DFT results

Calculations on gaseous PtBr3⁺ (singlet, cation of: platinum tribromide) with ωB97X-D3(BJ) yield a Hirshfeld charge on the Pt atom of 0.57 e and a Hirshfeld charge on each Br atom of 0.14 e. With ωB97X-D3(BJ), we obtain for gaseous PtBr(CO)2⁻ (singlet, anion of: bromodicarbonylplatinum) a Hirshfeld charge on the Pt atom of 0.02 e, a Hirshfeld charge on the Br atom of -0.56 e and a Hirshfeld charge on each carbonyl ligand of -0.23 e. Calculations on gaseous Pt(PF3)3⁻ (doublet, anion of: tris(trifluorophosphine)platinum) with ωB97X-D3(BJ) yield a Hirshfeld charge on the Pt atom of -0.17 e, a Hirshfeld charge on each trifluorophosphine ligand of -0.28 e, a Hirshfeld spin population on the Pt atom of 0.27 and a Hirshfeld spin population on each trifluorophosphine ligand of 0.24. With ωB97X-D3(BJ), we obtain for gaseous Pt(CO)2(OH2)⁺ (doublet, cation of: aquadicarbonylplatinum) (remark: a structure keeps a stray imaginary mode) a Hirshfeld charge on the Pt atom of 0.40 e, a least positive Hirshfeld charge on one carbonyl ligand of 0.15 e, a most positive Hirshfeld charge on one carbonyl ligand of 0.16 e, a Hirshfeld charge on the aqua ligand of 0.29 e, a Hirshfeld spin population on the Pt atom of 0.73 and a lowest Hirshfeld spin population on one carbonyl ligand of 0.11. With ωB97X-D3(BJ), we obtain for gaseous Pt(MeCp)⁻ (singlet, rearranged, anion of: (methylcyclopentadienyl)platinum) a Hirshfeld charge on the Pt atom of -0.41 e. With ωB97X-D3(BJ), we obtain for gaseous Pt(allyl)2 (name: bis(allyl)platinum) a Hirshfeld charge on the Pt atom of 0.27 e and a Hirshfeld charge on each allyl ligand of -0.14 e. With ωB97X-D3(BJ), we obtain for gaseous Pt(CO)⁻ (doublet, anion of: carbonylplatinum) a Hirshfeld charge on the Pt atom of -0.67 e, a Hirshfeld charge on the carbonyl ligand of -0.33 e, a Hirshfeld spin population on the Pt atom of 0.95 and a Hirshfeld spin population on the carbonyl ligand of 0.05. Calculations on gaseous PtF3⁻ (singlet, anion of: platinum trifluoride) with ωB97X-D3(BJ) yield a Hirshfeld charge on the Pt atom of 0.24 e, a least positive Hirshfeld charge on one F atom of -0.45 e and a most positive Hirshfeld charge on one F atom of -0.35 e. With ωB97X-D3(BJ), we obtain for gaseous PtS2⁻ (doublet, anion of: platinum disulfide) a Hirshfeld charge on the Pt atom of -0.11 e, a least positive Hirshfeld charge on one S atom of -0.45 e, a most positive Hirshfeld charge on one S atom of -0.44 e, a Hirshfeld spin population on the Pt atom of 0.49, a lowest Hirshfeld spin population on one S atom of -0.29 and a highest Hirshfeld spin population on one S atom of 0.80. With ωB97X-D3(BJ), we obtain for gaseous Pt(CO)3(NH3) (name: amminetricarbonylplatinum) a Hirshfeld charge on the Pt atom of 0.14 e, a Hirshfeld charge on each carbonyl ligand of -0.10 e and a Hirshfeld charge on the ammine ligand of 0.16 e. Calculations on gaseous PtMe3(OH)⁺ (doublet, rearranged, cation of: hydroxotrimethylplatinum) with ωB97X-D3(BJ) yield a Hirshfeld charge on the Pt atom of 0.60 e and a Hirshfeld spin population on the Pt atom of 0.57. With ωB97X-D3(BJ), we obtain for gaseous PtBr(CO) (name: bromo(carbonyl)platinum) a Hirshfeld charge on the Pt atom of 0.31 e, a Hirshfeld charge on the Br atom of -0.32 e, a Hirshfeld charge on the carbonyl ligand of 0.01 e, a Hirshfeld spin population on the Pt atom of 0.93, a Hirshfeld spin population on the Br atom of 0.03 and a Hirshfeld spin population on the carbonyl ligand of 0.04. Calculations on gaseous PtMe3 (name: trimethylplatinum) with ωB97X-D3(BJ) yield a Hirshfeld charge on the Pt atom of 0.34 e, a least positive Hirshfeld charge on one methyl ligand of -0.15 e, a most positive Hirshfeld charge on one methyl ligand of -0.05 e, a Hirshfeld spin population on the Pt atom of 0.54, a lowest Hirshfeld spin population on one methyl ligand of 0.02 and a highest Hirshfeld spin population on one methyl ligand of 0.22. With ωB97X-D3(BJ), we obtain for gaseous Pt(PMe3)⁻ (doublet, anion of: (trimethylphosphine)platinum) (remark: more diffuse functions might bind the anion more) a Hirshfeld charge on the Pt atom of -0.83 e, a Hirshfeld charge on the trimethylphosphine ligand of -0.17 e, a Hirshfeld spin population on the Pt atom of 0.90 and a Hirshfeld spin population on the trimethylphosphine ligand of 0.10. With ωB97X-D3(BJ), we obtain for gaseous PtS (name: platinum monosulfide) a Hirshfeld charge on the Pt atom of 0.08 e, a Hirshfeld charge on the S atom of -0.08 e, a Hirshfeld spin population on the Pt atom of 0.86 and a Hirshfeld spin population on the S atom of 1.14. With ωB97X-D3(BJ), we obtain for gaseous PtI⁺ (triplet, cation of: platinum monoiodide) (remark: the ion may have a lower form) a Hirshfeld charge on the Pt atom of 0.59 e, a Hirshfeld charge on the I atom of 0.41 e, a Hirshfeld spin population on the Pt atom of 1.17 and a Hirshfeld spin population on the I atom of 0.83. Calculations on gaseous PtBr2⁺ (doublet, cation of: platinum dibromide) with ωB97X-D3(BJ) (remark: a ground state's spin is unsure) yield a Hirshfeld charge on the Pt atom of 0.59 e, a least positive Hirshfeld charge on one Br atom of 0.14 e, a most positive Hirshfeld charge on one Br atom of 0.26 e, a Hirshfeld spin population on the Pt atom of 0.48, a lowest Hirshfeld spin population on one Br atom of 0.11 and a highest Hirshfeld spin population on one Br atom of 0.41. Calculations on gaseous PtH2⁻ (doublet, anion of: platinum dihydride) with ωB97X-D3(BJ) yield a Hirshfeld charge on the Pt atom of -0.57 e, a Hirshfeld charge on each H atom of -0.22 e, a Hirshfeld spin population on the Pt atom of 0.78 and a Hirshfeld spin population on each H atom of 0.11. Calculations on gaseous PtO2⁺ (doublet, cation of: platinum dioxide) with ωB97X-D3(BJ) yield a Hirshfeld charge on the Pt atom of 0.96 e, a least positive Hirshfeld charge on one O atom of 0.01 e, a most positive Hirshfeld charge on one O atom of 0.03 e, a Hirshfeld spin population on the Pt atom of 0.96, a lowest Hirshfeld spin population on one O atom of -1.12 and a highest Hirshfeld spin population on one O atom of 1.16. Calculations on gaseous PtCl2(CO)2⁻ (doublet, anion of: dicarbonyldichloroplatinum) with ωB97X-D3(BJ) yield a Hirshfeld charge on the Pt atom of 0.23 e, a least positive Hirshfeld charge on one Cl atom of -0.47 e, a most positive Hirshfeld charge on one Cl atom of -0.42 e, a least positive Hirshfeld charge on one carbonyl ligand of -0.27 e, a most positive Hirshfeld charge on one carbonyl ligand of -0.07 e and a Hirshfeld spin population on the Pt atom of 0.29. Calculations on gaseous PtBr4⁺ (quartet, cation of: platinum tetrabromide) with ωB97X-D3(BJ) (remark: a ground state's spin is unsure) yield a Hirshfeld charge on the Pt atom of 0.34 e, a least positive Hirshfeld charge on one Br atom of 0.13 e, a most positive Hirshfeld charge on one Br atom of 0.20 e, a Hirshfeld spin population on the Pt atom of 0.61, a lowest Hirshfeld spin population on one Br atom of 0.54 and a highest Hirshfeld spin population on one Br atom of 0.66. With ωB97X-D3(BJ), we obtain for gaseous PtBr2(CO)2⁻ (doublet, anion of: dibromodicarbonylplatinum) a Hirshfeld charge on the Pt atom of 0.13 e, a Hirshfeld charge on each Br atom of -0.46 e, a Hirshfeld charge on each carbonyl ligand of -0.10 e, a Hirshfeld spin population on the Pt atom of 0.47, a Hirshfeld spin population on each Br atom of 0.15 and a Hirshfeld spin population on each carbonyl ligand of 0.12. Calculations on gaseous PtCl(CO)⁺ (singlet, cation of: carbonylchloroplatinum) with ωB97X-D3(BJ) yield a Hirshfeld charge on the Pt atom of 0.69 e, a Hirshfeld charge on the Cl atom of 0.03 e and a Hirshfeld charge on the carbonyl ligand of 0.28 e. Calculations on gaseous Pt(O2CH)⁻ (singlet, rearranged, anion of: (formato)platinum) with ωB97X-D3(BJ) yield a Hirshfeld charge on the Pt atom of -0.42 e. Calculations on gaseous Pt(CO)2(SMe2)⁻ (doublet, anion of: dicarbonyl(dimethyl sulfide)platinum) with ωB97X-D3(BJ) yield a Hirshfeld charge on the Pt atom of -0.16 e, a Hirshfeld charge on each carbonyl ligand of -0.40 e, a Hirshfeld charge on the dimethyl sulfide ligand of -0.04 e, a Hirshfeld spin population on the Pt atom of 0.21, a lowest Hirshfeld spin population on one carbonyl ligand of 0.31 and a highest Hirshfeld spin population on one carbonyl ligand of 0.34. Calculations on gaseous PtBr2(CO)⁻ (doublet, anion of: dibromo(carbonyl)platinum) with ωB97X-D3(BJ) yield a Hirshfeld charge on the Pt atom of 0.06 e, a least positive Hirshfeld charge on one Br atom of -0.45 e, a most positive Hirshfeld charge on one Br atom of -0.44 e, a Hirshfeld charge on the carbonyl ligand of -0.17 e, a Hirshfeld spin population on the Pt atom of 0.63 and a lowest Hirshfeld spin population on one Br atom of 0.07. With ωB97X-D3(BJ), we obtain for gaseous PtCl4 (name: platinum tetrachloride) a Hirshfeld charge on the Pt atom of 0.49 e, a Hirshfeld charge on each Cl atom of -0.12 e, a Hirshfeld spin population on the Pt atom of 0.92 and a Hirshfeld spin population on each Cl atom of 0.27.